amorphous indium-gallium oxide (1:2 In:Ga), Ga atom (bonded to 5 O; to 4 O without the defect; 2.47 Å from the defect) at interstitial H (charge -1; as a hydroxyl; nearest metals Ga at 2.5 Å, In at 2.7 Å, Ga at 3.1 Å, In at 3.2 Å and Ga at 3.2 Å) by DFT (r2SCAN) (remark: such values missed their lab check; a learned potential made the glass; the structure isn't a minimum in HSE06; metals trap two of the electrons, and in HSE06 such forms are almost never as stable as charge +1; includes a lasting rearrangement of the glass) -> quadrupole coupling C_Q of ⁷¹Ga 13.8 MHz, field-gradient asymmetry η 0.72
amorphous indium-gallium oxide (1:5 In:Ga), Ga atom (bonded to 5 O; 3.10 Å from the defect) at an O vacancy with one H 3.0 Å away (charge -1; as H on metal; the missing O was bonded to 3 Ga; the metals nearest to the vacant site are Ga at 1.4 Å, Ga at 1.7 Å, Ga at 2.2 Å, Ga at 3.5 Å and Ga at 3.5 Å) by LAK on r²SCAN geometries (remark: such values missed their lab check; a learned potential made the glass; metals trap two of the electrons, and in HSE06 such forms are almost never as stable as charge +1; includes a lasting rearrangement of the glass) -> quadrupole coupling C_Q of ⁷¹Ga 9.0 MHz
amorphous gallium-zinc oxide (1:1 Ga:Zn), Ga atom (bonded to 4 O; 3.92 Å from the defect) at an O vacancy with one H 2.5 Å away (charge -1; as H on metal; the missing O was bonded to 1 Ga and 2 Zn; the metals nearest to the vacant site are Ga at 1.6 Å, Zn at 1.7 Å, Zn at 2.2 Å, Ga at 2.9 Å and Ga at 3.3 Å) by HSE06 on r²SCAN geometries (remark: such values missed their lab check; a learned potential made the glass; metals trap two of the electrons) -> quadrupole coupling C_Q of ⁷¹Ga -11.2 MHz
amorphous form of Ga2O3, Ga atom (bonded to 4 O; 3.52 Å from the defect) at interstitial H (charge -1; as a hydroxyl; nearest metals Ga at 2.4 Å, Ga at 2.6 Å, Ga at 2.6 Å, Ga at 2.7 Å and Ga at 2.8 Å) by HSE06 on r²SCAN geometries (remark: such values missed their lab check; a learned potential made the glass; metals trap two of the electrons; includes a lasting rearrangement of the glass) -> quadrupole coupling C_Q of ⁷¹Ga -18.6 MHz